{"formula": "α-GaN", "case": "gold-on-gallium substitution (AuGa), charge 0, spin 1, about Cs symmetry, nucleus: Ga with 4 N at 1.93 to 1.96 Å, 3.12 Å from the atom with the most spin, mean of 2 alike", "xc": "r²SCAN on HSE06 geometries", "remark": "the ground state is unsure", "⁶⁹Ga nuclear quadrupole coupling eQV_zz/h [MHz]": 5.96, "local spin population from Voronoi analysis [electrons]": 0.004}
{"formula": "β-Ga2O3", "sg": "C2/m", "case": "N on O's site next to Zn on Ga's site, charge +2, spin 1, on the Ga site with 4 O at a mean 1.84 Å and the O site with 3 Ga at a mean 1.91 Å, about C1 symmetry, nucleus: Ga with 5 O at 1.89 to 2.04 Å, 2.44 Å from the atom with the most spin", "xc": "r²SCAN on HSE06 geometries", "remark": "the ground state is unsure", "⁶⁹Ga nuclear quadrupole coupling eQV_zz/h [MHz]": 23.0, "local spin population from Voronoi analysis [electrons]": 0.017}